DFT results

formula & space group & system & theory & remark & result \\
\hline
WNbSi$_{2}$ & P4mm, no. 99 & - & GGA-PBEsol & - & resistivity times mean free path, ρλ (mean over directions) 15.25 10⁻¹⁶ Ω m²; resistivity times mean free path, ρλ (in the basal plane) 12.14 10⁻¹⁶ Ω m²; resistivity times mean free path, ρλ (along c) 31.34 10⁻¹⁶ Ω m²; Poisson's ratio (Hill average) 0.257; longitudinal speed of sound in a polycrystal 6.369 km/s; transverse speed of sound in a polycrystal 3.643 km/s \\
Rb$_{2}$Na$_{2}$ZrS$_{3}$Se & P1, no. 1 & on the lattice of Cs2Na2ZrS3Se & GGA-PBEsol & without LO-TO splitting & top optical phonon 378 cm⁻¹ \\